First-principles data

rev-vdW-DF2 gives the surface reaction RuO(C$_{2}$H$_{5}$)F$_{3}$_ads → RuO(C$_{2}$H$_{4}$)F$_{3}$_ads + H_ads on single-crystal Ru(0001) (remark: this method missed its lab check) an E$_{a}$ from the adsorbed reactant of 0.76 eV. PBEsol ΔSCF on r²SCAN+rVV10 geometries gives a Si atom (in C3H9Si; bonded to 3 C, and to O of the surface) of the adsorbed product of the step SiMe3(NMe2) → SiMe3* + NMe2* on clean rutile TiO$_{2}$(110) (coverage 0.87 × 10¹⁴ cm⁻²) (remark: its lab check passed, but had no case like this; the product may have lower forms) a Si 2p3/2 BE (vs. E$_{vac}$ of the adsorbate-free surface, one-point calibration to experiment) of 106.28 eV. r²SCAN-D4//ωB97X-D3(BJ) predicts that the gas-phase DEA channel ZrO(OH)$_{2}$ + e⁻ → ZrO(OH)⁻ + OH (remark: not checked against measurements) has a thermochemical reaction threshold ΔE(0 K) of 4.13 eV. r²SCAN+rVV10 with PBEsol's Born charges and ε∞ predicts that Al-doped rutile TiO$_{2}$ with 1 Al replacing Ti and 1 interstitial H per 8 formula units (lowest-energy ordering identified, epitaxial (001) film strained biaxially by 0%, P1, parent rutile axes with a ≤ b, single-domain state at T = 0 K, strain held fixed) (remark: this method missed its lab check; undoped rutile TiO2 comes out much too soft) has an avg. static dielectric constant κ of 97.1, an out-of-plane static dielectric constant of 125, a static dielectric constant along a of 77.1, a static permittivity in the b direction of 88.7 and a static permittivity parallel to the c axis of 125. r²SCAN predicts that an O atom (bonded to 1 In and 2 Ga; to 1 In, 1 Ga and 1 Zn without the defect; 2.31 Å from the defect) at an O vacancy (charge +2; the missing O was bonded to 1 In and 2 Ga; nearest metals Ga at 2.2 Å, In at 2.6 Å, Ga at 3.0 Å, Zn at 3.4 Å and In at 3.5 Å) in In-Ga-Zn oxide (amorphous, 1:3:2 metal atomic ratio) (remark: such values missed their lab check; a learned potential made the glass; includes a lasting rearrangement of the glass) has a ¹⁷O C_Q of 5.46 MHz and a quadrupole asymmetry parameter η of 0.49. rev-vdW-DF2//r²SCAN+rVV10 gives the reaction Si-H* + HfCp(OMe)3 → Si-Hf(C5H5)(OMe)2* + MeOH (HfCp(OMe)3 = (cyclopentadienyl)trimethoxohafnium) on H-capped silicon (100)-(2×1) surface, one H on each atom of the dimers (cell footprint 1.18 nm²) (remark: not checked against measurements) a ΔE, separated reactants → adsorbed products of 0.26 eV, a reaction energy including product desorption, relative to the separated reactants of 0.54 eV and a by-product desorption energy of 0.28 eV. r²SCAN+rVV10 gives an inhibitor layer of trimethoxy(phenyl)silane (bound by SiPh(OMe)3 → SiC9H13O3* + ½ H2) on Mo(110) (clean surface) (inhibitor coverage 0.7 nm⁻² (molecules), 1.54 nm² cell) a mean d_C-Mo at the adsorbate-surface interface of 2.44 Å, a mean d_O-Mo at the adsorbate-surface interface of 2.23 Å, a mean fragment charge (Bader) for the largest adsorbed piece of a molecule of -1.80 e and a shift in the slab cell's dipole moment on inhibitor coverage, relative to the uninhibited surface (positive end towards vacuum counted as positive) of 1.02 e Å. transition-state theory on rev-vdW-DF2//r²SCAN+rVV10 predicts that the etch step (*N)3SiF + COF2(g) → (*N)2SiF2 + *N(COF) (COF2 breaking the Si-N back bond) on a-Si$_{3}$N$_{4}$ with coverages of 4.3 nm⁻² for F and 4.3 nm⁻² for NH (cleavage of the 1.77 Å bond of the Si initially coordinated by F at 1.58 Å and N at 1.73, 1.77 and 1.80 Å, cell area 1.16 nm²) (remark: r2SCAN+rVV10 missed its lab check on barriers; its edge-sharing tetrahedra may be unusually reactive; one patch of a glass that a learned potential made; one site of one small amorphous model; the surface is metastable, as it has a lower form) has a log₁₀[r(1 Torr, 25 °C)/s⁻¹] for reaction from the gas phase (r per free site) of -10.1, a log₁₀[r(1 Torr, 250 °C)/s⁻¹] for reaction from the gas phase (r per free site) of -5.8, a log₁₀[r(1 Torr, 600 °C)/s⁻¹] for reaction from the gas phase (r per free site) of -3.3, a log10 of the rate constant in s⁻¹ for reaction from the adsorbed state at 25 °C of -4.2, a log10 of the rate constant in s⁻¹ for reaction from the adsorbed state at 250 °C of 3.2 and a log10 of the rate constant in s⁻¹ for reaction from the adsorbed state at 600 °C of 7.2. r²SCAN+rVV10 predicts that P21/c Hf$_{0.5}$Zr$_{0.5}$O$_{2}$ with 6.25% of the cations replaced by Ba and 12.5% by Ta (stress-free, Hf$_{13}$Zr$_{13}$Ta$_{4}$Ba$_{2}$O$_{64}$ SQS supercell, one configuration) (remark: not checked against measurements; the monoclinic phase is strongly distorted) has a bulk modulus (Voigt–Reuss–Hill average) of 189 GPa and an isotropic aggregate shear modulus, (G$_{V}$ + G$_{R}$)/2 of 77 GPa. transition-state theory on optB88-vdW//r²SCAN+rVV10 gives pyridine adsorbed on bare (001) face of TiSi$_{2}$ in the C54 structure (Strukturbericht notation) (cell footprint 1.57 nm²) (remark: not checked against measurements; the slab has a lower form) an Arrhenius activation energy of molecular desorption at 250 °C of 1.38 eV, a log10(k$_{des}$/s⁻¹) for molecular desorption at 150 °C of 1.5, a log10(k$_{des}$/s⁻¹) for molecular desorption at 250 °C of 4.6, a log10(k$_{des}$/s⁻¹) for molecular desorption at 350 °C of 6.8 and a log10(k$_{des}$/s⁻¹) for molecular desorption at 450 °C of 8.3. binary-encounter-Bethe (BEB) theory on Hartree-Fock orbitals with an ωB97M-V threshold predicts that gaseous GaHCl (name: chlorohydridogallium) (remark: not checked against measurements) has a peak total electron-impact ionisation cross-section of 6.81 Å² and an E(σ$_{max}$) for electron-impact ionization of 67 eV. PBE0-D3(BJ)//ωB97X-D3(BJ) gives the gas-phase dissociative ionization e⁻ + SOF → SF + O⁺ + 2 e⁻ (remark: not checked against measurements) a thermochemical reaction threshold ΔE(0 K) of 19.22 eV. r²SCAN on HSE06 geometries predicts that La incorporated on the Zr sublattice in m-ZrO$_{2}$ (charge +1, spin 1, about C1 symmetry, nucleus: O with 1 O at 2.11 Å and 4 Zr at 2.22 to 2.45 Å, 2.11 Å from the atom with the most spin) (remark: a lower, rearranged state exists) has a ¹⁷O quadrupole coupling constant of -6.57 MHz and a spin density integrated over the atom's Voronoi cell of 0.424 electrons. PBE0-D3(BJ)//ωB97X-D3(BJ) predicts that electron-impact dissociative attachment of HfFCl gas forming HfCl and F⁻ (remark: not checked against measurements) has a thermochemical reaction threshold ΔE(0 K) of 3.53 eV. ωB97M-V/SMD//B3LYP-D4 predicts that the second transition state in the aqueous cleavage of the Si-H bond of Si(GeH3)2(SiH3)-H (a cluster model of SiGe) by F⁻ (3 further explicit waters, etchant at 1 mol/L, associative path; at this point: Si-H breaks and H transfer) has a WBI(Si–H_leaving) of 0.14, a net atomic charge of the silicon centre from intrinsic atomic orbitals of 0.57 e and a partial charge on the leaving hydrogen from intrinsic atomic orbital analysis of -0.23 e. PBEsol ΔSCF on r²SCAN+rVV10 geometries gives an N atom (bonded to 2 C and Ta, and to Ru of the surface; one of 2 alike) of intact adsorbed Ta(NMe2)5 on bare RuAl(110) (coverage 1.00 per nm²) (remark: not checked against measurements; at best metastable, as a reacted form is lower) a core-level N 1s binding-energy shift (relative to N bonded to 2 C and Ta in gaseous Ta(NMe2)5, 1.44, 1.45 and 2.03 Å from its heavy neighbours, after adding the adsorbate-free surface's work function) of 0.59 eV.